Q: What does r²SCAN give for a self-trapped electron in corundum-type In2O3 in R-3c (remark: no self-trapped carrier was found)?
A: The trapping energy is 0.00 eV.

Task: estimate the DD-RSH-CAM result for Hᵢ in cotunnite-type calcium hydride.
Answer: transition level above valence band (+1/-1) 3.01 eV and transition level below conduction band (+1/-1) 2.02 eV

Task: estimate the HSE06 result for interstitial Ni in HfO2 in Pca21.
Answer: transition level above valence band (+4/+3) 0.25 eV, transition level below conduction band (+4/+3) 5.83 eV, transition level above valence band (+3/+2) 0.69 eV, transition level below conduction band (+3/+2) 5.40 eV, transition level above valence band (+2/+1) 2.80 eV and transition level below conduction band (+2/+1) 3.28 eV

Q: What does r²SCAN give for a disordered solid solution of Ba₅Nb₁.₅Ta₂.₅O₁₅ in P-3m1?
A: The mixing energy is -0.3 meV/atom, the interaction parameter is -0.008 eV per shared site, the density is 7.30 g/cm³ and the volume above Vegard's law is 0.0 %.

Q: What does r²SCAN+rVV10 with HSE06 band edges give for V_N in C₁₈H₁₅CrNO₃ in P-1?
A: The transition level above valence band (0/-1) is 2.36 eV and the transition level below conduction band (0/-1) is 1.62 eV.

Task: estimate the r²SCAN with HSE06 band edges result for Cr on Sc's site in ScVO2(SeO3)2 in P21/c (in the growth that favours it most).
Answer: formation energy with Fermi level in mid gap 0.75 eV

Task: estimate the r²SCAN with HSE06 band edges result for Ta_Te in Ta₂O₉Te₂ in P2₁/c (Wyckoff site 4e at 0.46, 0.06, 0.83, growth conditions giving the lowest defect formation energy).
Answer: formation energy with Fermi level in mid gap 1.94 eV

Task: estimate the r²SCAN result for a (010) slab of chromium monoboride (CrB) in Cmcm (top layer Cr, then B).
Answer: outer atoms move out from slab middle (Cr) 0.03 Å

Task: estimate the r²SCAN result for MoBi₂O₆(110) surface in Cmce (top layer O, then Bi, O and MoO₂).
Answer: filled surface states above valence top 0.24 eV and tensile surface stress averaged over directions -1.2 N/m

Q: What does r²SCAN give for Sc₂Y₂O(110) surface in P4/mmm (top layer half a layer of Sc₂O, then 2 Y)?
A: The work function is 2.7 eV.

Task: estimate the r²SCAN result for a vacancy of O next to interstitial H in rutile GeO2 in P42/mnm.
Answer: binding energy (positive if they attract) (v_O(+2) + H_i(+1) → v_O–H_i(+3)) -0.50 eV

Task: estimate the HSE06 result for Hᵢ in wurtzite-derived Mg₂SbN₃ in Cmc2₁.
Answer: transition level above valence band (+1/0) 2.66 eV and transition level below conduction band (+1/0) 0.04 eV